According to HSE06 on r2SCAN geometries, a Zn atom (bonded to 5 O; 3.13 Å from the defect) at interstitial H (charge +1; as a hydroxyl; nearest metals Ga at 2.5 Å, Ga at 2.6 Å, In at 2.6 Å, Ga at 2.9 Å and Zn at 3.1 Å) in amorphous InGaZnO4 (remark: such values missed their lab check; a learned potential made the glass) has a nuclear quadrupole coupling constant C_Q of ⁶⁷Zn of 30.0 MHz.